Formula	System	Theory	Remark	Smallest bonded Ni–Si distance [Å]	Ni-Si bond length (max) [Å]	Surface–adsorbate Ni–Ru bond length [Å]
bare NiSi (010) substrate (Pnma axes, b < a, c)	surface Ni atom (bonded to 6 Si, and to Ru of the adsorbate; 1.3 Å below the adsorbate-free surface's top heavy atom) beside intact adsorbed Ru(EtCp)2, θ = 0.44 nm⁻²	r2SCAN+rVV10	the thin slab distorts; the surface is metastable, as it has a lower form; partly dissociated, with a bond stretched by over 18%	2.31	2.54	2.95